DFT results

One Ne atom in SiBCN (amorphous, 8 at% H, model formula Si₂₈B₂₄N₅₄C₈H₁₀) was studied in PBE0-D3(BJ) on r2SCAN+rVV10 geometries (remark: not checked against measurements; the glass is a bond-switching model), where its energy of solution at the energetically preferred site (w.r.t. the free gas, negative means bound, median of 5 model cells) equals -0.09 eV.
Within PBE0-D3(BJ) on r2SCAN+rVV10 geometries, one NO molecule in amorphous SiO2 (remark: not checked against measurements; a learned potential made the glass; the search can miss sites where the gas takes an electron or reacts) is found to have an energy of solution at the energetically preferred site (w.r.t. the free gas, negative means bound, median of 5 model cells) of -0.26 eV.
One NO molecule in amorphous Si₂₈B₆P₄O₇₅ (BPSG, 3 B : 2 P : 14 Si) was studied in r2SCAN on r2SCAN+rVV10 geometries (remark: not checked against measurements; the glass is a bond-switching model; the search can miss sites where the gas takes an electron or reacts), where its energy of solution at the energetically preferred site (w.r.t. the free gas, negative means bound, median of 5 model cells) equals -0.14 eV.
Within r2SCAN on r2SCAN+rVV10 geometries, one H2 molecule in a-C:H with 36 at.% H (modeled as C₉₆H₅₄) (remark: not checked against measurements; the glass is a bond-switching model) is found to have an energy of solution at the energetically preferred site (w.r.t. the free gas, negative means bound, median of 5 model cells) of -0.03 eV.
One NH3 molecule in organosilicate glass (SiCOH) with one methyl group to each Si (modelled as Si22C22O33H66) was studied in PBE0-D3(BJ) on r2SCAN+rVV10 geometries (remark: not checked against measurements; the glass is a bond-switching model), where its energy of solution at the energetically preferred site (w.r.t. the free gas, negative means bound, median of 5 model cells) equals -0.38 eV.
Within rev-vdW-DF2 on r2SCAN+rVV10 geometries, one NH3 molecule in non-crystalline sp² BN (remark: not checked against measurements; the glass is a bond-switching model; for the intact gas, which may also react with the glass; in some cells counted from a lower form of the glass) is found to have an energy of solution at the energetically preferred site (w.r.t. the free gas, negative means bound, median of 5 model cells) of -1.64 eV.
One H2 molecule in non-crystalline SiCN hydrogenated to 39 at.% H (cell formula Si₃₆N₂₂C₂₈H₅₄) was studied in r2SCAN on r2SCAN+rVV10 geometries (remark: not checked against measurements; the glass is a bond-switching model), where its energy of solution at the energetically preferred site (w.r.t. the free gas, negative means bound, median of 5 model cells) equals -0.03 eV.
One H2 molecule in glassy phosphosilicate network of composition Si₃₂P₄O₇₄ with 0.125 P atoms per Si was studied in r2SCAN+rVV10 (remark: not checked against measurements; the glass is a bond-switching model), where its energy of solution at the energetically preferred site (w.r.t. the free gas, negative means bound, median of 5 model cells) equals -0.13 eV and its incorporation energy with zero-point correction at the most stable site (from the free gas, negative if exothermic, median over 5 cells) equals -0.07 eV.
Within rev-vdW-DF2 on r2SCAN+rVV10 geometries, one N2 molecule in OSG (SiCOH) with two methyl groups per three Si atoms (modeled as Si₂₇C₁₈O₄₅H₅₄) (remark: not checked against measurements; the glass is a bond-switching model) is found to have an energy of solution at the energetically preferred site (w.r.t. the free gas, negative means bound, median of 5 model cells) of -0.21 eV.
One Kr atom in amorphous SiO₂ with one OH group per six Si atoms (Si₃₆O₇₅H₆ model) was studied in rev-vdW-DF2 on r2SCAN+rVV10 geometries (remark: not checked against measurements; the glass is a bond-switching model), where its energy of solution at the energetically preferred site (w.r.t. the free gas, negative means bound, median of 5 model cells) equals -0.27 eV.
One He atom in InGaZnO₄ (amorphous) was studied in r2SCAN on r2SCAN+rVV10 geometries (remark: not checked against measurements; a learned potential made the glass), where its energy of solution at the energetically preferred site (w.r.t. the free gas, negative means bound, median of 5 model cells) equals 0.32 eV.
One H2 molecule in amorphous HfSiO4 was studied in r2SCAN+rVV10 (remark: not checked against measurements; a learned potential made the glass), where its energy of solution at the energetically preferred site (w.r.t. the free gas, negative means bound, median of 5 model cells) equals -0.16 eV and its incorporation energy with zero-point correction at the most stable site (from the free gas, negative if exothermic, median over 5 cells) equals -0.11 eV.